DFT results

VWO4 (space group Cmmm, no. 65), (110) facet, O-terminated, with V beneath by r2SCAN meta-GGA -> work function 5.38 eV
chalcopyrite MgGeP2, (001) facet, terminated by a half-occupied layer of P, with MgGe beneath, from the bulk band edges by HSE06 hybrid DFT -> ionization potential (IP) 5.90 eV
IrAl4Ge (space group I41/amd, no. 141), (112) facet, Al-terminated, with Al and IrGe beneath by r2SCAN meta-GGA -> surface energy γ 1.18 J m⁻²
Ba3Al3P5 (space group R-3c, no. 167), (01-12) facet, Al-terminated, with P and Ba beneath by r2SCAN+rVV10 -> calculated band gap at the surface 1.72 eV
ordered Hf0.5Zr0.5O2 (space group Pc, no. 7), Hf-site W complexed with Zr-site La, compositionally ordered alloy by HSE06 hybrid DFT -> pairing energy (EF = Ev + Eg/2, positive if bound) 0.62 eV, pairing energy (neutral defects, positive if bound) 3.18 eV
monoclinic HfO2 (space group P21/c), Ba on Hf's site next to Ba on Hf's site by PBE0 (remark: Ba_Hf–Ba_Hf(-2) has rearranged away from the named sites; the host may rearrange around Ba_Hf(0)) -> pairing energy (Ba_Hf^{-2} + Ba_Hf^{0} -> (Ba_Hf–Ba_Hf)^{-2}, positive if bound) 1.36 eV
tetragonal SnO, Al diffusing interstitially, +1 charge state by HSE06 hybrid DFT (remark: r2SCAN's barrier changed by +0.39 eV from the smaller supercell to the larger, so it may not be converged in the cell's size) -> migration energy in the (0 0 1) plane 1.79 eV
β-Sb2O3, native O interstitial by r2SCAN with HSE06 band edges (remark: further charges may be stable) -> (-2/0) level relative to the valence band maximum 1.51 eV, (-2/0) level's depth below the conduction band minimum 1.68 eV
Li4La3Ge4 (space group Immm, no. 71), neutral Ge-site vacancy, Wyckoff 4i, x = 0, y = 0, z = 0.21, germanium-rich growth by r2SCAN meta-GGA -> E_f 1.91 eV
LaCrO3 (space group Pnma, no. 62), (100) facet, terminated by 2 O, with La beneath, from the bulk band edges by HSE06 hybrid DFT -> ionization potential (IP) 6.22 eV
Co2Mn0.5Zr0.5Sn (space group Fm-3m, no. 225), random solid solution by r2SCAN meta-GGA -> volume per atom 14.3 Å³/atom
SrYAgTe3 (space group Cmcm), (010) surface, ending in Sr over 2 Te, from the bulk band edges by HSE06 hybrid DFT -> electron affinity 2.21 eV